[r2SCAN] K2ZnH4 (Pnma): dNN(Zn–H) = 1.63 Å, dNN(K–H) = 2.73 Å
[r2SCAN] Nb14RhPt (Cmmm): dNN(Nb–Rh) = 2.76 Å, first-neighbor distance r(Nb–Nb) = 2.77 Å, dNN(Nb–Pt) = 2.79 Å
[r²SCAN+rVV10] Pd4AuTe8 (R-3m): dNN(Pd–Te) = 2.69 Å, dNN(Au–Te) = 2.85 Å
[r2SCAN] ordered CoSb0.25As0.75 (Pm, #6): dNN(Co–As) = 2.36 Å, dNN(Co–Sb) = 2.51 Å
[r2SCAN] Ba3IrAu (P21/m): first-neighbor distance r(Ir–Ir) = 2.44 Å, dNN(Ba–Ir) = 3.11 Å, dNN(Ba–Au) = 3.42 Å
[r2SCAN] Au3 Zr5 (P4/mmm, #123): dNN(Zr–Au) = 2.92 Å
[r2SCAN] Cu5 Sn1 (Cmmm, #65): first-neighbor distance r(Cu–Cu) = 2.50 Å, dNN(Cu–Sn) = 2.67 Å
[r2SCAN] Cu1 F6 Fr3 (P-1, #2): dNN(Cu–F) = 1.90 Å, dNN(Fr–F) = 2.87 Å
[r²SCAN+rVV10] Cs2NaPmCl6 (Fm-3m): dNN(Pm–Cl) = 2.69 Å, dNN(Na–Cl) = 2.70 Å, dNN(Cs–Cl) = 3.81 Å
[r2SCAN] K2Hg3V2O8(OH)2 (C2/m): dNN(O–H) = 1.00 Å, dNN(V–O) = 1.67 Å, dNN(Hg–O) = 2.00 Å, dNN(K–O) = 2.71 Å
[r²SCAN+U] Cs2AgCo3F12 (C2/m): dNN(Co–F) = 1.83 Å, dNN(Ag–F) = 2.32 Å, dNN(Cs–F) = 3.04 Å
[r2SCAN] Am3 O6 Sc1 (R-3, #148): dNN(Sc–O) = 2.12 Å, dNN(Am–O) = 2.32 Å
[r²SCAN+rVV10] KTcH2Br8 (P-1): dNN(H–Br) = 1.46 Å, dNN(Tc–Br) = 2.49 Å, dNN(K–Br) = 3.25 Å
[r²SCAN+rVV10] As1 Eu4 Se3 (I4/mmm, #139): dNN(Eu–As) = 2.99 Å, dNN(Eu–Se) = 3.03 Å
[r²SCAN+rVV10] Cu1 Lu1 Se2 Sr1 Te1 (Cmcm, #63): dNN(Cu–Se) = 2.45 Å, dNN(Cu–Te) = 2.61 Å, dNN(Lu–Se) = 2.82 Å, dNN(Sr–Se) = 3.14 Å
[r2SCAN] Hf3 N1 Ti1 (C2/m, #12): dNN(Ti–N) = 2.05 Å, dNN(Hf–N) = 2.18 Å
[r²SCAN+U] O9 Sr2 V3 (P2_1/c, #14): dNN(V–O) = 1.65 Å, dNN(Sr–O) = 2.54 Å
[r2SCAN] Cu1 Li1 O2 Sr1 (P2/c, #13): dNN(Cu–O) = 1.81 Å, dNN(Li–O) = 2.06 Å, dNN(Sr–O) = 2.50 Å
[r2SCAN] Ag5In2 (Cccm): first-neighbor distance r(Ag–Ag) = 2.86 Å, dNN(Ag–In) = 2.87 Å
[r2SCAN] F9 K3 Mg2 Zn1 (P-3m1, #164): dNN(Mg–F) = 1.99 Å, dNN(Zn–F) = 2.03 Å, dNN(K–F) = 2.82 Å
[r2SCAN] Ag1 Au1 S2 Tl1 (P2/c, #13): dNN(Au–S) = 2.31 Å, dNN(Ag–S) = 2.63 Å, dNN(Tl–S) = 2.95 Å
[r2SCAN] Mg1 Rh1 Sc1 (Pnma, #62): dNN(Mg–Rh) = 2.65 Å, dNN(Sc–Rh) = 2.71 Å
[r2SCAN] Ba8 In3 (Pm-3m, #221): dNN(Ba–In) = 3.63 Å
[r2SCAN] Al1 Nb6 Ti8 (R-3, #148): first-neighbor distance r(Nb–Nb) = 2.66 Å, first-neighbor distance r(Ti–Ti) = 2.67 Å, dNN(Ti–Nb) = 2.72 Å, dNN(Ti–Al) = 2.78 Å
[r2SCAN] La1 O12 Sr3 V3 (Cm, #8): dNN(V–O) = 1.66 Å, dNN(La–O) = 2.35 Å, dNN(Sr–O) = 2.36 Å
[r2SCAN] Ge1 Ir1 Ru1 Zn1 (F-43m, #216): dNN(Ir–Zn) = 2.60 Å, dNN(Ru–Ge) = 2.60 Å, dNN(Ru–Zn) = 2.60 Å
[r²SCAN+rVV10] Cs1 S3 Si1 Tl1 (P-1, #2): dNN(Si–S) = 2.08 Å, dNN(Tl–S) = 2.92 Å, dNN(Cs–S) = 3.46 Å
[r2SCAN] Mn4 Ru1 V1 (C2, #5): first-neighbor distance r(Mn–Mn) = 2.37 Å, dNN(V–Mn) = 2.65 Å, dNN(Mn–Ru) = 2.71 Å
[r²SCAN+rVV10] As1 Sb1 Sn1 Sr2 (P2_1/m, #11): dNN(Sn–As) = 2.71 Å, dNN(Sn–Sb) = 2.89 Å, dNN(Sr–As) = 3.01 Å
[r2SCAN] Ga1 V7 (I4/mmm, #139): first-neighbor distance r(V–V) = 2.55 Å, dNN(V–Ga) = 2.65 Å
[r²SCAN+U] Mg3 Mn1 O4 (Pmmm, #47): dNN(Mg–O) = 2.08 Å, dNN(Mn–O) = 2.14 Å
[r2SCAN] La1 Li1 Ni1 P2 (P4/nmm, #129): dNN(Ni–P) = 2.29 Å, dNN(Li–P) = 2.58 Å, dNN(La–P) = 3.07 Å